We ran LDA on YAgS2O8 [Amm2] (at 10 GPa) and found that its cell volume per atom is 10.9 Å³ per atom. We ran LDA on YSc₂N₃ [C2/m, #12] (uniaxially strained by -1.5% along [010]) and found that its DOS within ~0.4 eV of E_F is 0.047 states/eV per atom, its E(ε) − E(0) is 3.216 meV/atom and its σ (uniaxial, tension positive) is -5.618 GPa.